Relaxed structures from a DFT study of interstitial Cu at the Al core of the 30° Shockley partial in AlSb (F-43m)

They can include metastable forms and reference structures, such as a clean host or a free molecule. Learned potentials proposed many of the starting structures, and made any amorphous part.

The defect in the dipole's cell (Al288CuSb288, charge +1), relaxed in r2SCAN:
577
Lattice="23.3494 -21.4254 1.0394 22.1577 21.4254 -0.9375 0 0 17.4789" pbc="T T T"
Sb 13.613 10.246 -0.392
Al 16.156 11.124 -0.257
Al 31.291 11.141 -0.327
Sb 18.728 6.684 -0.209
Sb 26.306 6.671 -0.177
Al 21.257 7.564 -0.174
Al 28.82 7.556 -0.236
Sb 21.228 10.238 -0.187
Sb 28.788 10.227 -0.24
Al 23.753 11.124 -0.183
Sb 16.19 13.807 -0.222
Al 18.728 14.697 -0.151
Al 26.272 14.69 -0.177
Sb 23.867 3.107 -0.091
Al 18.798 4.012 -0.138
Al 26.379 4 -0.116
Sb 23.754 13.799 -0.143
Sb 18.798 17.374 -0.054
Sb 26.297 17.365 -0.093
Al 23.998 0.436 0.04
Al 16.571 0.458 0.049
Al 21.336 18.285 -0.032
Sb 14.116 -0.488 0.138
Al 14.139 -3.169 0.302
Al 29.259 -3.117 0.263
Sb 31.907 -7.564 0.428
Sb 34.461 -3.912 0.415
Al 11.683 -6.867 0.502
Al 34.437 -6.621 0.539
Sb 11.71 -4.238 0.51
Sb 9.134 -7.63 0.644
Al 6.642 -3.15 0.775
Al 37.025 -3.066 0.92
Sb 6.695 -0.457 0.934
Al 4.247 0.487 1.046
Sb 44.898 -0.46 1.168
Al 42.402 0.454 1.238
Sb 4.607 3.143 1.323
Sb 37.185 -0.409 1.389
Al 7.176 4.011 1.398
Sb 7.236 6.691 1.499
Al 37.577 4.097 1.631
Sb 37.619 6.753 1.662
Al 9.787 7.545 1.705
Sb 12.438 3.074 1.829
Sb 35.073 3.265 1.82
Al 32.583 7.622 1.807
Sb 32.566 10.281 1.832
Al 12.341 11.168 1.766
Sb 14.91 6.681 1.872
Sb 30.092 6.679 1.938
Sb 17.43 10.244 1.941
Sb 10.435 -0.67 1.999
Al 14.966 4.004 1.955
Al 30.151 4.005 2.008
Sb 22.523 6.673 2.019
Al 17.447 7.566 1.963
Al 25.043 7.559 2.008
Sb 25.011 10.231 1.998
Al 19.963 11.129 1.996
Al 27.528 11.115 1.953
Sb 19.98 13.806 2.037
Sb 27.519 13.786 1.989
Sb 32.756 -0.46 2.145
Sb 20.073 3.115 2.07
Sb 27.648 3.108 2.07
Al 22.594 4.001 2.082
Al 22.508 14.698 2.053
Sb 22.561 17.375 2.147
Al 25.085 18.283 2.12
Sb 25.302 -0.458 2.218
Al 20.236 0.448 2.245
Al 27.811 0.438 2.18
Sb 17.729 -0.449 2.294
Al 12.819 0.447 2.256
Sb 20.402 -18.293 2.401
Al 22.923 -17.387 2.362
Sb 22.991 -14.712 2.444
Sb 22.924 -4.014 2.377
Al 17.874 -3.121 2.406
Al 25.444 -3.128 2.383
Al 17.974 -13.798 2.51
Al 25.519 -13.822 2.455
Sb 17.976 -11.13 2.536
Sb 25.544 -11.145 2.486
Al 28.076 -10.262 2.534
Al 20.493 -10.245 2.487
Sb 20.469 -7.573 2.468
Sb 28.068 -7.583 2.504
Al 22.988 -6.686 2.451
Sb 15.374 -4.031 2.501
Sb 30.56 -4.014 2.482
Al 33.085 -3.087 2.537
Al 15.419 -6.705 2.552
Al 30.599 -6.692 2.587
Al 10.398 -3.284 2.622
Al 35.058 0.733 2.637
Sb 33.163 -11.182 2.694
Al 12.934 -10.287 2.677
Sb 12.919 -7.625 2.712
Sb 35.715 -7.558 2.75
Al 7.872 -6.755 2.843
Sb 7.884 -4.091 2.908
Al 38.265 -6.704 2.986
Al 8.16 0.457 3.004
Sb 38.326 -4.024 3.074
Al 40.89 -3.141 3.174
Sb 3.079 -0.46 3.24
Al 0.589 0.461 3.303
Sb 41.152 -0.472 3.401
Al 38.66 0.406 3.515
Sb 8.499 3.083 3.566
Sb 38.803 3.106 3.756
Al 11.076 3.91 3.946
Sb 11.073 6.615 3.92
Al 36.364 7.619 3.867
Al 33.864 4.187 4.012
Sb 33.826 6.824 3.999
Al 13.607 7.551 4.033
Sb 13.61 10.248 3.976
Al 31.306 11.141 4.038
Al 28.828 7.57 4.127
Sb 28.795 10.241 4.127
Al 16.15 11.134 4.113
Sb 16.173 13.818 4.144
Sb 16.253 3.114 4.181
Sb 31.423 3.111 4.177
Al 18.789 4.001 4.237
Al 26.38 4.001 4.248
Sb 18.722 6.676 4.163
Sb 26.316 6.674 4.189
Al 21.252 7.561 4.197
Sb 21.23 10.237 4.182
Al 23.755 11.126 4.187
Sb 23.766 13.804 4.225
Al 18.714 14.699 4.223
Al 26.287 14.697 4.192
Al 31.51 0.418 4.337
Sb 23.871 3.11 4.275
Sb 18.771 17.376 4.322
Sb 26.341 17.377 4.274
Al 21.309 18.282 4.343
Sb 21.535 -0.452 4.417
Sb 29.015 -0.46 4.41
Al 16.406 0.45 4.447
Al 24.037 0.441 4.394
Sb 24.165 -18.288 4.541
Al 19.147 -17.393 4.602
Al 26.702 -17.384 4.556
Sb 26.779 -14.708 4.644
Al 21.732 -13.819 4.637
Sb 24.255 -7.579 4.645
Sb 19.146 -4.017 4.587
Sb 26.724 -4.023 4.589
Al 21.655 -3.123 4.552
Al 29.247 -3.122 4.629
Sb 13.877 -0.469 4.565
Sb 19.214 -14.715 4.677
Al 29.319 -13.825 4.713
Sb 21.748 -11.143 4.669
Sb 29.356 -11.142 4.732
Al 16.719 -10.25 4.733
Al 24.273 -10.255 4.667
Sb 16.696 -7.582 4.722
Al 19.207 -6.689 4.655
Al 26.782 -6.697 4.674
Al 14.097 -3.139 4.676
Sb 14.212 -11.153 4.831
Sb 31.913 -7.559 4.794
Sb 34.483 -3.911 4.779
Al 31.896 -10.255 4.853
Al 11.624 -6.694 4.88
Al 34.446 -6.617 4.897
Sb 11.589 -3.998 4.894
Sb 9.128 -7.617 5.013
Al 6.708 -3.156 5.14
Sb 6.973 -0.473 5.245
Al 35.115 0.726 5.249
Al 37.064 -3.099 5.26
Al 4.444 0.455 5.379
Sb 44.822 -0.461 5.564
Al 42.328 0.454 5.64
Sb 37.427 -0.473 5.718
Sb 4.638 3.128 5.683
Al 7.194 4.002 5.747
Sb 7.247 6.685 5.856
Al 37.605 4.091 5.958
Sb 37.629 6.75 6.027
Sb 35.116 3.243 6.137
Al 9.793 7.546 6.068
Al 12.341 11.17 6.134
Sb 12.398 3.048 6.222
Sb 14.896 6.665 6.246
Al 32.574 7.637 6.208
Sb 32.563 10.293 6.217
Al 14.943 3.981 6.334
Al 30.138 4.017 6.338
Sb 30.084 6.69 6.308
Al 17.437 7.557 6.332
Sb 17.425 10.238 6.306
Al 27.528 11.111 6.324
Sb 20.08 3.116 6.437
Sb 27.639 3.111 6.439
Sb 22.527 6.673 6.387
Al 25.047 7.557 6.374
Sb 25.01 10.229 6.367
Al 19.961 11.123 6.364
Sb 19.981 13.801 6.4
Sb 27.515 13.78 6.365
Al 22.509 14.697 6.417
Sb 32.957 -0.39 6.47
Al 22.6 4.001 6.451
Sb 22.567 17.374 6.503
Al 25.091 18.287 6.474
Sb 17.759 -0.455 6.595
Sb 25.265 -0.461 6.611
Al 20.258 0.447 6.577
Al 27.761 0.44 6.578
Al 22.91 -17.386 6.735
Sb 20.386 -18.293 6.772
Sb 22.986 -14.711 6.815
Al 25.513 -13.814 6.827
Sb 20.466 -7.573 6.845
Al 22.986 -6.689 6.825
Sb 15.377 -4.036 6.842
Sb 22.918 -4.016 6.752
Sb 30.581 -3.99 6.84
Al 17.877 -3.126 6.76
Al 25.436 -3.13 6.752
Al 12.664 0.429 6.808
Al 17.979 -13.797 6.876
Sb 17.978 -11.128 6.91
Sb 25.545 -11.137 6.855
Al 28.078 -10.253 6.905
Al 20.494 -10.245 6.86
Sb 28.077 -7.572 6.872
Al 15.425 -6.709 6.907
Al 30.61 -6.674 6.948
Al 33.108 -3.041 6.876
Al 12.933 -10.287 7.014
Sb 12.923 -7.628 7.008
Sb 33.165 -11.182 7.06
Sb 35.71 -7.556 7.119
Al 7.867 -6.766 7.223
Al 10.372 -3.279 7.197
Sb 7.862 -4.106 7.315
Al 38.258 -6.701 7.364
Sb 38.307 -4.019 7.465
Sb 3.123 -0.453 7.533
Al 40.868 -3.133 7.555
Al 0.626 0.461 7.62
Al 8.001 0.486 7.56
Sb 10.368 -0.662 7.813
Sb 41.064 -0.457 7.821
Al 38.568 0.485 7.947
Sb 8.461 3.114 7.957
Sb 38.788 3.155 8.135
Al 36.362 7.622 8.229
Al 11.054 3.926 8.329
Al 33.858 4.073 8.339
Sb 11.064 6.626 8.293
Sb 13.61 10.251 8.344
Sb 33.85 6.74 8.354
Al 13.602 7.555 8.403
Al 31.291 11.142 8.412
Sb 16.275 3.114 8.547
Sb 31.385 3.146 8.53
Sb 18.729 6.684 8.53
Al 28.819 7.559 8.501
Sb 28.788 10.229 8.5
Al 16.154 11.128 8.481
Sb 16.184 13.812 8.507
Al 31.589 0.487 8.594
Sb 23.867 3.107 8.649
Al 18.799 4.012 8.602
Al 26.379 4 8.62
Sb 26.306 6.671 8.562
Al 21.258 7.564 8.565
Sb 21.229 10.238 8.552
Al 23.754 11.124 8.556
Sb 23.754 13.799 8.596
Al 18.725 14.697 8.587
Al 26.273 14.689 8.563
Sb 26.297 17.364 8.646
Sb 29.09 -0.447 8.741
Sb 18.791 17.374 8.678
Al 21.331 18.284 8.706
Sb 21.486 -0.452 8.8
Al 23.995 0.437 8.779
Al 16.572 0.458 8.789
Sb 24.174 -18.288 8.901
Al 26.711 -17.387 8.911
Al 21.642 -3.122 8.924
Sb 14.117 -0.487 8.878
Al 19.149 -17.387 8.977
Sb 19.213 -14.711 9.048
Sb 26.783 -14.711 9.004
Al 21.732 -13.817 9.009
Sb 21.753 -11.141 9.039
Al 24.277 -10.252 9.038
Sb 24.263 -7.577 9.015
Al 19.193 -6.686 9.027
Al 26.79 -6.691 9.041
Sb 19.129 -4.013 8.959
Sb 26.729 -4.015 8.953
Al 14.14 -3.169 9.041
Al 29.25 -3.114 8.978
Al 29.325 -13.836 9.075
Sb 29.357 -11.15 9.099
Al 16.707 -10.251 9.103
Sb 16.679 -7.579 9.095
Sb 34.453 -3.914 9.141
Sb 14.19 -11.134 9.2
Al 31.895 -10.261 9.219
Sb 31.906 -7.564 9.16
Al 11.683 -6.866 9.242
Al 34.434 -6.619 9.263
Sb 11.71 -4.237 9.251
Sb 9.134 -7.629 9.384
Al 6.642 -3.15 9.514
Al 37.01 -3.075 9.632
Sb 6.695 -0.457 9.675
Al 4.247 0.487 9.787
Sb 44.898 -0.461 9.91
Al 42.402 0.452 9.973
Sb 37.189 -0.414 10.074
Sb 4.608 3.144 10.063
Al 7.176 4.012 10.137
Sb 7.236 6.692 10.238
Al 37.582 4.088 10.352
Sb 37.621 6.747 10.397
Al 9.788 7.546 10.445
Sb 35.07 3.28 10.54
Al 32.582 7.625 10.545
Al 12.341 11.167 10.506
Sb 12.438 3.074 10.568
Sb 14.91 6.683 10.61
Sb 32.566 10.283 10.573
Sb 10.435 -0.669 10.739
Al 14.966 4.005 10.694
Al 30.148 4.013 10.737
Sb 30.09 6.686 10.678
Al 17.447 7.567 10.702
Al 25.044 7.559 10.748
Sb 17.43 10.246 10.678
Sb 25.011 10.231 10.738
Al 19.964 11.129 10.735
Al 27.529 11.115 10.694
Sb 27.52 13.786 10.729
Sb 32.742 -0.442 10.831
Sb 20.074 3.115 10.81
Sb 27.648 3.111 10.809
Al 22.595 4.001 10.822
Sb 22.524 6.673 10.759
Sb 19.979 13.807 10.774
Al 22.508 14.698 10.792
Al 27.803 0.441 10.915
Sb 22.56 17.375 10.884
Al 25.084 18.283 10.859
Sb 25.297 -0.457 10.959
Sb 17.729 -0.449 11.034
Al 12.82 0.448 10.995
Al 20.236 0.448 10.985
Sb 20.401 -18.295 11.137
Al 22.922 -17.388 11.101
Sb 22.923 -4.014 11.116
Al 17.875 -3.121 11.146
Al 25.442 -3.127 11.119
Sb 22.991 -14.713 11.183
Al 17.974 -13.8 11.246
Al 25.519 -13.822 11.195
Sb 25.545 -11.145 11.225
Al 20.493 -10.246 11.226
Sb 20.468 -7.574 11.208
Sb 28.07 -7.582 11.243
Al 22.988 -6.687 11.19
Sb 15.375 -4.03 11.241
Sb 30.536 -4.013 11.208
Al 33.043 -3.066 11.221
Sb 17.976 -11.131 11.275
Al 28.077 -10.261 11.272
Al 15.419 -6.705 11.292
Al 30.602 -6.691 11.317
Al 35.061 0.73 11.282
Sb 33.164 -11.18 11.432
Al 12.934 -10.286 11.417
Al 10.398 -3.283 11.362
Sb 12.92 -7.624 11.453
Sb 35.716 -7.552 11.482
Al 7.872 -6.755 11.584
Sb 7.884 -4.091 11.648
Al 38.269 -6.711 11.724
Al 8.161 0.457 11.743
Sb 38.325 -4.025 11.788
Al 40.895 -3.142 11.912
Sb 3.078 -0.46 11.98
Al 0.587 0.461 12.044
Sb 41.145 -0.471 12.141
Al 38.649 0.405 12.186
Sb 8.5 3.083 12.306
Sb 38.796 3.098 12.491
Al 36.367 7.615 12.602
Al 11.077 3.91 12.686
Al 33.864 4.19 12.739
Sb 11.073 6.615 12.659
Sb 33.828 6.825 12.737
Sb 13.612 10.247 12.714
Al 13.608 7.55 12.771
Al 31.306 11.141 12.779
Sb 16.254 3.113 12.92
Sb 31.422 3.122 12.911
Sb 18.722 6.676 12.902
Sb 26.316 6.674 12.93
Al 21.253 7.561 12.937
Al 28.828 7.57 12.87
Sb 21.23 10.237 12.921
Sb 28.795 10.24 12.868
Al 16.153 11.132 12.852
Al 23.755 11.126 12.927
Sb 16.178 13.818 12.883
Al 26.288 14.697 12.931
Al 31.503 0.433 13.011
Sb 23.871 3.11 13.016
Al 18.789 4.001 12.976
Al 26.38 4.002 12.987
Sb 23.766 13.804 12.964
Al 18.719 14.699 12.962
Sb 26.34 17.377 13.012
Sb 29.015 -0.456 13.147
Al 24.037 0.441 13.137
Sb 18.773 17.377 13.062
Al 21.311 18.283 13.081
Sb 21.535 -0.453 13.158
Al 16.406 0.45 13.187
Sb 24.165 -18.287 13.281
Al 19.147 -17.399 13.338
Al 26.702 -17.383 13.295
Sb 19.147 -4.017 13.327
Sb 26.719 -4.023 13.328
Al 21.657 -3.123 13.293
Sb 13.877 -0.469 13.305
Sb 19.21 -14.72 13.414
Sb 26.78 -14.707 13.383
Al 21.73 -13.822 13.376
Sb 21.747 -11.145 13.408
Al 24.272 -10.256 13.406
Sb 24.255 -7.58 13.385
Al 19.207 -6.689 13.395
Al 26.783 -6.698 13.412
Al 14.097 -3.139 13.415
Al 29.239 -3.119 13.361
Al 29.321 -13.823 13.452
Sb 29.359 -11.138 13.472
Al 16.72 -10.252 13.471
Sb 16.696 -7.583 13.461
Sb 31.916 -7.55 13.534
Sb 34.438 -3.928 13.474
Sb 14.214 -11.157 13.569
Al 31.901 -10.254 13.592
Al 11.624 -6.695 13.619
Sb 11.589 -3.998 13.634
Al 34.471 -6.675 13.663
Sb 9.128 -7.617 13.753
Al 6.708 -3.155 13.879
Al 35.142 0.803 13.892
Al 37.143 -3.143 14.01
Sb 6.974 -0.473 13.984
Al 4.445 0.456 14.118
Sb 44.814 -0.459 14.303
Al 42.319 0.46 14.382
Sb 4.638 3.128 14.422
Sb 37.498 -0.458 14.479
Al 7.195 4.003 14.487
Cu 35.155 -1.634 14.561
Sb 7.247 6.686 14.595
Al 37.611 4.086 14.699
Sb 37.628 6.745 14.766
Al 9.794 7.545 14.807
Sb 35.11 3.259 14.885
Al 32.576 7.632 14.949
Al 12.345 11.157 14.877
Sb 12.398 3.048 14.961
Sb 14.897 6.664 14.985
Sb 30.086 6.684 15.049
Sb 17.427 10.237 15.045
Sb 32.563 10.289 14.956
Al 14.943 3.979 15.073
Al 30.139 4.01 15.082
Sb 22.526 6.673 15.126
Al 17.437 7.556 15.071
Al 25.046 7.557 15.114
Sb 25.01 10.229 15.107
Al 19.962 11.123 15.103
Al 27.528 11.111 15.065
Sb 19.983 13.801 15.14
Sb 27.514 13.78 15.105
Sb 32.909 -0.384 15.19
Sb 20.08 3.116 15.176
Sb 27.638 3.112 15.179
Al 22.599 4.001 15.191
Al 22.511 14.698 15.156
Sb 22.568 17.375 15.242
Al 25.092 18.288 15.213
Sb 17.759 -0.455 15.335
Al 20.258 0.447 15.317
Al 27.769 0.443 15.322
Sb 25.272 -0.461 15.352
Sb 20.383 -18.29 15.513
Al 22.91 -17.385 15.475
Sb 22.921 -4.016 15.493
Al 17.877 -3.126 15.5
Al 25.439 -3.129 15.496
Al 12.664 0.429 15.547
Sb 22.985 -14.71 15.555
Al 17.98 -13.799 15.615
Al 25.513 -13.814 15.566
Sb 17.977 -11.131 15.649
Sb 25.544 -11.138 15.594
Al 28.078 -10.255 15.646
Al 20.494 -10.246 15.599
Sb 20.466 -7.573 15.584
Sb 28.076 -7.574 15.612
Al 15.424 -6.71 15.647
Al 22.986 -6.689 15.565
Sb 15.377 -4.037 15.582
Sb 30.556 -3.999 15.581
Al 33.08 -3.079 15.639
Sb 12.923 -7.63 15.747
Al 30.611 -6.683 15.696
Sb 33.165 -11.181 15.801
Al 12.933 -10.29 15.752
Sb 35.727 -7.565 15.884
Al 10.372 -3.279 15.936
Al 7.866 -6.766 15.962
Al 38.276 -6.71 16.112
Sb 7.862 -4.106 16.054
Sb 38.328 -4.028 16.236
Al 40.884 -3.13 16.302
Sb 3.122 -0.453 16.271
Al 8.001 0.486 16.299
Al 0.625 0.462 16.357
Sb 10.368 -0.662 16.552
Sb 41.052 -0.451 16.564
Sb 8.461 3.114 16.696
Al 38.561 0.507 16.774
Sb 38.787 3.172 16.889
Sb 11.063 6.625 17.032
Al 36.363 7.62 16.971
Al 11.054 3.925 17.068
Al 33.855 4.064 17.111
Sb 33.853 6.732 17.094
Al 13.604 7.551 17.143
Sb 16.274 3.114 17.286
Sb 31.386 3.131 17.273
Al 31.612 0.474 17.413
Sb 21.488 -0.452 17.539
Sb 29.104 -0.451 17.481
Sb 24.174 -18.288 17.64
Al 19.154 -17.382 17.722
Al 26.711 -17.387 17.65
Sb 26.783 -14.711 17.743
Al 21.733 -13.816 17.75
Sb 19.129 -4.013 17.699
Sb 26.734 -4.015 17.697
Al 21.642 -3.122 17.664
Sb 19.213 -14.707 17.79
Al 29.325 -13.836 17.815
Sb 29.357 -11.15 17.839
Sb 21.753 -11.14 17.779
Al 16.707 -10.252 17.842
Al 24.277 -10.252 17.778
Sb 16.678 -7.58 17.834
Sb 24.263 -7.576 17.754
Al 19.193 -6.687 17.766
Al 26.79 -6.691 17.783
Sb 14.19 -11.137 17.938
Al 31.896 -10.262 17.962
